DFT results

Ga<sub>4</sub>BAs<sub>4</sub>Sb [R3m] by PET-MAD-S 1.6 (machine-learned potential) -> shear modulus (Hill average) 43.18 GPa, Young's modulus (Hill average) 107.0 GPa, elastic constant C11 124.4 GPa, elastic constant C12 39.65 GPa, elastic constant C13 33.27 GPa, elastic constant C33 156.4 GPa
PtAuAg<sub>2</sub> [R-3m] by EAM (force field) -> shear modulus (Hill average) 41.77 GPa, Young's modulus (Hill average) 115.0 GPa, elastic constant C11 260.2 GPa, elastic constant C12 148.8 GPa, elastic constant C13 107.4 GPa, elastic constant C33 189.8 GPa
KTlHg<sub>2</sub>Sb<sub>2</sub> [P-3m1] by vdW-DF2 -> shear modulus (Hill average) 9.02 GPa, Young's modulus (Hill average) 23.19 GPa, elastic constant C11 44.37 GPa, elastic constant C12 22.55 GPa, elastic constant C13 9.26 GPa, elastic constant C33 17.08 GPa
Y<sub>2</sub>Co<sub>5</sub>P<sub>2</sub> [P4/mmm] by PET-OMat-S (machine-learned potential) -> shear modulus (Hill average) 78.35 GPa, Young's modulus (Hill average) 194.0 GPa, elastic constant C11 228.7 GPa, elastic constant C12 64.49 GPa, elastic constant C13 82.88 GPa, elastic constant C33 194.3 GPa
Nb3TiGe2Sn2 [P3m1] by PET-OMAD-S (machine-learned potential) -> shear modulus (Hill average) 67.12 GPa, Young's modulus (Hill average) 171.1 GPa, elastic constant C11 178.4 GPa, elastic constant C12 88.24 GPa, elastic constant C13 104.4 GPa, elastic constant C33 193.1 GPa
FeCo4Ga3 [R-3m] by MACE-MPA-0 (machine-learned potential) -> shear modulus (Hill average) 86.17 GPa, Young's modulus (Hill average) 224.3 GPa, elastic constant C11 334.3 GPa, elastic constant C12 134.1 GPa, elastic constant C13 106.4 GPa, elastic constant C33 335.4 GPa
Ti<sub>5</sub>CuNi<sub>2</sub> [P4<sub>2</sub>/mmc] by EAM (force field) -> shear modulus (Hill average) 32.39 GPa, Young's modulus (Hill average) 88.85 GPa, highest zone-centre vibration of the computed cell 355.2 cm⁻¹, energy relative to the I4/mmm order -0.810 meV/atom, Poisson's ratio (Hill average) 0.372, longitudinal speed of sound in a polycrystal 5.275 km/s
Ba<sub>2</sub>Zn<sub>2</sub>Se<sub>3</sub>S [P1] by PET-OMat-S+D3(BJ) (machine-learned potential) -> shear modulus (Hill average) 12.84 GPa, Young's modulus (Hill average) 33.07 GPa, highest zone-centre vibration of the computed cell 276.6 cm⁻¹, energy relative to the Pm order 1.987 meV/atom, Poisson's ratio (Hill average) 0.287, longitudinal speed of sound in a polycrystal 3.235 km/s